{"compound": "CdHfN2", "space_group": "P3m1", "method": "r²SCAN", "hole eff. mass (directional harmonic avg.) [mₑ]": 0.391, "G_H [GPa]": 64.08, "VRH Young's modulus [GPa]": 172.0, "elastic modulus C11 [GPa]": 328.8, "elastic modulus C12 [GPa]": 115.7}
{"compound": "C2N4O4S3", "space_group": "C2/c", "method": "LDA", "hole eff. mass (directional harmonic avg.) [mₑ]": 2.230}
{"compound": "S", "space_group": "P2_1/c", "system": "at 4 gigapascals", "method": "GLLB-SC", "hole eff. mass (directional harmonic avg.) [mₑ]": 1.153}
{"compound": "orthorhombic-I HfO2", "system": "sheared by +4.5% between the [001] and [010] axes", "method": "r²SCAN", "hole eff. mass (directional harmonic avg.) [mₑ]": 2.160, "strain energy [meV/atom]": 9.832, "shearing stress (τ) [GPa]": 6.383}
{"compound": "TiRuAl2", "space_group": "F-43m", "method": "vdW-DF-C09", "hole eff. mass (directional harmonic avg.) [mₑ]": 0.610}
{"compound": "Mg3HgZnSe5", "space_group": "R3m", "method": "PBEsol", "hole eff. mass (directional harmonic avg.) [mₑ]": 0.266}
{"compound": "SrO", "space_group": "P6_3/mmc", "method": "MS0", "hole eff. mass (directional harmonic avg.) [mₑ]": 0.863, "median optical transition energy [eV]": 9.001}
{"compound": "wolframite-type GaTaO4", "space_group": "P2/c", "system": "-2% biaxial strain in the (010) plane", "method": "HSE06", "remark": "doubtful", "hole eff. mass (directional harmonic avg.) [mₑ]": 1.230}
{"compound": "HgCoC4N4Se4", "space_group": "I-4", "system": "under biaxial strain of -0.8% in the (001) plane", "method": "HSE06", "hole eff. mass (directional harmonic avg.) [mₑ]": 3.284, "maximum local spin moment [μ_B]": 2.601, "strain energy [meV/atom]": 0.165, "direction-averaged in-plane stress σ_ip (positive for tension) [GPa]": -0.137}
{"compound": "Cd4ZnSe5", "space_group": "I-4", "system": "under biaxial strain of -3.6% in the (001) plane", "method": "PBEsol", "hole eff. mass (directional harmonic avg.) [mₑ]": 0.137, "strain energy [meV/atom]": 12.03, "direction-averaged in-plane stress σ_ip (positive for tension) [GPa]": -1.931}
{"compound": "Hf2NbVO8F2", "space_group": "Cm", "system": "at 4 gigapascals", "method": "r²SCAN", "remark": "doubtful", "hole eff. mass (directional harmonic avg.) [mₑ]": 6.060}
{"compound": "Cd3Mg3S2Se4", "space_group": "P3m1", "system": "-3% strain along [11-20], no Poisson relaxation", "method": "r²SCAN", "hole eff. mass (directional harmonic avg.) [mₑ]": 0.517, "strain energy [meV/atom]": 6.294, "uniaxial stress (tension positive) [GPa]": -2.424}